Formula; Case; Functional; Remark; Result
T-phase (P42/nmc) ZrO₂ (112) film with 8 layers of metal ions and vacuum on both sides; indexing cell 3.6 Å × 3.6 Å × 5.2 Å, H₂O uptake of 5 per 37 Å² per side; PBEsol on r2SCAN+rVV10 geometries; "the same calculation in r2SCAN+rVV10 missed its lab check; the bare film is only metastable; it may have no barrier to the lower form; only metastable"; energy change from the bare film (per H2O taken up, negative if favorable) -1.104 eV
vacuum-separated HfO₂ (100) slab containing 6 cation planes and constructed from the non-centrosymmetric orthorhombic structure (space group Pca2_1); polar axis ∥ c, surface O-to-Cl exchange (2 Cl per O) at a coverage of 1 exchanged O per 25 Å² on each face; PBEsol on r2SCAN+rVV10 geometries; "not checked against measurements; the bare film is only metastable"; energy change from the bare film (per O replaced by 2 Cl, taking up HCl and giving off H2O, negative if favorable) -0.881 eV
free-standing wurtzite (P6_3mc) ZnO(0001) slab with 6 cation layers; 2×2 cell (36 Å²), adsorbed ion pairs at 2 per cell, Cl⁻ on the positive face, H⁺ on the negative face; LDA on r2SCAN+rVV10 geometries; "not checked against measurements; the bare film is only metastable"; energy change from the bare film (per pair of charges put on the faces, taking up HCl, negative if favorable) -3.437 eV
vacuum-separated Hf₀.₅Zr₀.₅O₂ (100) slab containing 6 cation planes and constructed from the non-centrosymmetric orthorhombic structure (space group Pca2_1); polar axis along c, alternating Hf and Zr planes, 1 NH₃ adsorbed per 26 Å² surface cell on each side; one-shot HSE06 on r2SCAN+rVV10 orbitals and geometries; "not checked against measurements; the bare film is only metastable"; energy change from the bare film (per NH3 taken up, negative if favorable) -0.961 eV